HSE06 predicts that substitutional Ge on the Ti site (GeTi) in tetragonal perovskite BTO (with the pure elements as reservoirs) (remark: the perfect host is probably unstable at 0 K; a hybrid suits this metal reservoir poorly; not checked against measurements) has a defect formation energy at mid-gap of 5.32 eV, a stable charge state q at midgap E_F of 0.00 e and a formation energy at the VBM for charge state 0 of 5.32 eV.
r²SCAN with HSE06 band edges predicts that substitutional Sn on the Mg site (SnMg) in tetragonal magnesium fluoride (with the pure elements as reservoirs) (remark: not checked against measurements) has a defect formation energy at mid-gap of 6.06 eV and a stable charge state q at midgap E_F of 0.00 e.
r²SCAN with HSE06 band edges predicts that Co on B's site in BN (F-43m) (with the pure elements as reservoirs) (remark: not checked against measurements) has a defect formation energy at mid-gap of 6.78 eV and a stable charge state q at midgap E_F of -1 e.
r²SCAN+rVV10 with HSE06 band edges gives a Zn interstitial defect (Zn_i) in CdI2-type hafnium disulphide (with the pure elements as reservoirs) (remark: a lower state may be missing; not checked against measurements) a defect formation energy at mid-gap of -0.71 eV and a stable charge state q at midgap E_F of 2 e.
r²SCAN with HSE06 band edges predicts that substitutional As on the O site (AsO) in quartz (silicon dioxide) (P3221, No. 154) (with the pure elements as reservoirs) (remark: not converged with the cell's size; not checked against measurements) has a defect formation energy at mid-gap of 7.15 eV and a stable charge state q at midgap E_F of 0.00 e.
r²SCAN with HSE06 band edges predicts that a Mo interstitial defect (Mo_i) in ordered PbZr0.5Ti0.5O3 (R3m, No. 160) (in the growth that favours it most, with chemical potentials relative to the elements of -1.9 eV for Mo) (remark: a lower state may be missing; not checked against measurements) has a defect formation energy at mid-gap of 3.78 eV.
r²SCAN with HSE06 band edges gives a Co interstitial defect (Co_i) in 4H-silicon carbide (P63mc, No. 186) (with the pure elements as reservoirs) (remark: a lower state may be missing; not checked against measurements) a defect formation energy at mid-gap of 4.61 eV and a stable charge state q at midgap E_F of 1 e.
r²SCAN+rVV10 with HSE06 band edges predicts that substitutional Hf on the Ge site (HfGe) in cristobalite-like germanium diselenide (I-42d, No. 122) (with the pure elements as reservoirs) (remark: not checked against measurements) has a defect formation energy at mid-gap of -2.22 eV and a stable charge state q at midgap E_F of 0.00 e.